Computed values

SevenNet-l3i5 (machine-learned potential) predicts that Ba3Sr2CdO6 (No. 47) has a formation energy of -2.24 eV per atom.
PET-OMAD-S (machine-learned potential) gives a neutral Ge-on-Te antisite (site 4 of 4) in hexagonal GeSb4Te7 (P-3m1) (36-atom cell, from the pure elements) (remark: doubtful: it includes the strain energy of another functional's geometry) a formation energy of 1.37 eV.
r²SCAN predicts that SiGe2N4 (No. 11) has a highest zone-centre vibration of the computed cell of 991.5 cm⁻¹.
PBE+D3(BJ) predicts that Cl replacing Se (ClSe) in W2S3Se (No. 187) (25% Cl doping) has a lattice constant a of 3.171 Å, a lattice constant c of 24.70 Å, a mean distance from the doped site to its 3 nearest neighbours of 2.586 Å and a change in volume per atom of -0.347 %.